Formula, Case, Method, Remark, "Reaction energy with the products still adsorbed, referenced to the separated reactants [eV]"
amorphous HfO2 with 6.7×10¹⁴ OH/cm², "reaction Hf(NMe2)4 → HfC8H24N4(H)* (in which the surface's O-H bond parts, with what it took from the surface in brackets; Hf(NMe2)4 = tetrakis(dimethylamido)hafnium) at a full inhibitor layer of benzoic acid (bound by PhCOOH + OH* → C7H5O2* + H2O; 5.0 per nm²), less one molecule per cell,, 1.19 nm² cell", r²SCAN+rVV10, not checked against measurements; one patch of a glass that a learned potential made, -0.31